DFT results

formula, space group, method, bulk modulus [GPa], experiment
ZrGeO4, I41/amd, rigid-ion Morse (force field), 234, ZrGeO4 (I41/a): bulk modulus 238 GPa
trigonal zinc tetracyanoborate, #164, rev-vdW-DF2, 21, -
orthorhombic Y2Sc2BiSe3, #65, PET-MAD-S 1.6 (machine-learned potential), 72, -
La2Rh3Cd, R-3m, HSE06 hybrid DFT, 101, -